First-principles data

formula, system, method, remark, NQCC C_Q for ²H [MHz], electric field gradient asymmetry parameter
amorphous Ga-Zn oxide (Ga:Zn = 1:5), "H atom (neighbours Zn at 1.72 Å (which has 2 O), Zn at 1.80 Å (3 O); nearest O at 2.75 and 2.79 Å) at an O vacancy holding one H (charge -1; as H on metal; the missing O was bonded to 4 Zn; nearest metals Zn at 1.6 Å, Zn at 1.8 Å, Zn at 1.8 Å, Zn at 2.5 Å and Zn at 3.4 Å)", r2SCAN, "such values missed their lab check, which had only other elements; a learned potential made the glass; metals trap two of the electrons, and in HSE06 such forms are almost never as stable as charge +1", 0.062, 0.11
amorphous InZnO_x (In/Zn = 2/1), "H atom (neighbours In at 1.74 Å (which has 4 O); nearest O at 2.68 and 2.69 Å) at an O vacancy with one H 3.7 Å away (charge -1; as H on metal; the missing O was bonded to 1 In and 2 Zn; the metals nearest to the vacant site are Zn at 1.7 Å, In at 1.8 Å, Zn at 1.8 Å, Zn at 3.0 Å and In at 3.4 Å)", LAK on r2SCAN geometries, "such values missed their lab check, which had only other elements; a learned potential made the glass; it may ionize in a larger cell; metals trap two of the electrons, and in HSE06 such forms are almost never as stable as charge +1", 0.062, 0.14